Simulation summary

1. Ti5MnPt6(001) surface (Immm, orthorhombic), 11.8-Å-thick slab: GGA-PBEsol magnetic moment per atom 0.17 μB per atom
2. Ba2LaTaO6 (R-3), Sn substituting for La, 1 in 4: r²SCAN energy of substitution 6.21 eV
3. AuInTe2 (Pccm, orthorhombic), 2D sheet, 2 monolayers: HSE06+D3 electron affinity 4.01 eV
4. Mg3Pd2Ag3 (P-62m): PET-OMat-S (machine-learned potential) polycrystalline shear modulus in the Voigt-Reuss-Hill approximation 28.85 GPa, Young's modulus E in the Hill approximation 76.85 GPa, elastic stiffness constant C11 126.5 GPa, elastic stiffness constant C12 66.73 GPa, elastic stiffness constant C13 55.22 GPa, elastic stiffness constant C33 92.24 GPa